Simulation summary

Si7Sn (P2_1/m), -0.8% uniaxial strain along [001]
functional: LDA
near-Fermi-level density of states (DOS, window half-width ≈ 0.4 eV): 0.121 states/eV per atom
E_strained − E_unstrained: 0.522 meV atom⁻¹
uniaxial stress σ (positive in tension): -1.071 GPa

NbPS10Ta2 (Pmm2), at 0.5 GPa
functional: LDA
remark: doubtful: the cell's symmetry or starting geometry may have kept it from a lower structure
near-Fermi-level density of states (DOS, window half-width ≈ 0.4 eV): 0.424 states/eV per atom

Co8GeSi3 (Pm), +1.5% biaxial strain in the (001) plane
functional: RPBE
near-Fermi-level density of states (DOS, window half-width ≈ 0.4 eV): 0.949 states/eV per atom
spin polarisation in the vicinity of the Fermi level: -21.33 %
largest local spin magnetic moment μ_spin: 0.718 μB

FeW (Cmmm), +2% uniaxial strain along [001]
functional: PBEsol
near-Fermi-level density of states (DOS, window half-width ≈ 0.4 eV): 0.800 states/eV per atom
largest local spin magnetic moment μ_spin: 1.968 μB
E_strained − E_unstrained: 4.229 meV atom⁻¹
uniaxial stress σ (positive in tension): 5.109 GPa

Sc5Al2Sb7 (C2/m)
functional: r2SCAN
near-Fermi-level density of states (DOS, window half-width ≈ 0.4 eV): 0.275 states/eV per atom

HfRe2Si2Zr (P-62m)
functional: PBE
near-Fermi-level density of states (DOS, window half-width ≈ 0.4 eV): 0.261 states/eV per atom

Nb5O12 (C2)
functional: PBE
remark: doubtful: the average over energy may be far from the value at the Fermi level itself, and can even change the other way
near-Fermi-level density of states (DOS, window half-width ≈ 0.4 eV): 0.264 states/eV per atom

VCoSi (Amm2), +3% biaxial strain in the (001) plane, other dimensions held
functional: PBEsol
near-Fermi-level density of states (DOS, window half-width ≈ 0.4 eV): 1.054 states/eV per atom
mean in-plane normal stress in the tension-positive convention: 14.33 GPa